DFT results

Within HSE12s, Zr4Ti2MoBi (#38) is found to have a calculated energy band gap of 0.0 eV.
Within HSE06+D3, CBrAs (#160) (biaxial ε_∥ = -1.5%, (0001) plane) is found to have an average volume per atom of 33 Å³/atom.